Calculated properties

When germanium in place of an tungsten atom in amorphous W39Si23N38 (mean value over the sites sampled) is calculated with r2SCAN (remark: not checked against measurements; a learned potential made the glass; other atoms move most in some hops; some hops don't start from their lowest state; some hops end in hardly any well; sites were chosen for an easy hop of the host's atom), the migration barrier into a neighboring W vacancy is 0.67 eV.